DFT results

GGA-PBEsol gives YNbO4 (P2/c) (started as Pc) a shortest distance from Nb to another atom of 1.858 Å. GGA-PBEsol predicts that K2TaNbO6 (Pm, monoclinic) has a shortest distance from Nb to another atom of 1.886 Å.